DFT results

r²SCAN+rVV10 run on rhombohedral BiTe₃Y in R3m finished: shear modulus G = 20 GPa, Young's modulus = 48 GPa
r²SCAN+rVV10 run on (112̄0)-oriented hexagonal Ag₃Li₃Sn surface in P6₃/m finished: WF = 3.48 eV
the study of a defect in DD-RSH-CAM (with r²SCAN's lattice and size correction) run on tetragonal AgBaFS in P4/nmm, oxygen in an interstitial position finished: donor level below the CBM (DD-RSH-CAM) = 2.83 eV, acceptor charge transition level (CTL) of the defect above EV in DD-RSH-CAM = 3.14 eV, distance of the deepest charge transition level from the closer band edge, calculated with DD-RSH-CAM = 0.50 eV
r²SCAN+rVV10 run on monoclinic Al₂GeI₈ in C2/m finished: shear modulus G = 5 GPa, Young's modulus = 14 GPa